Calculated properties

When Na5YSb4Te10 (I41/a) is calculated with r²SCAN, the enthalpy of formation is -0.74 eV per atom.
We ran r²SCAN on NaSr$_4$GdYAl(BO$_3$)$_6$ (P1) and found that its enthalpy of formation is -3.09 eV per atom.
We ran r2SCAN+rVV10 on K$_3$BiS$_4$ (I$\bar{4}$3m) and found that its enthalpy of formation is -0.94 eV per atom.
We ran r2SCAN+rVV10 on defect chalcopyrite cadmium thiogallate (I$\bar{4}$) and found that its enthalpy of formation is -0.84 eV per atom.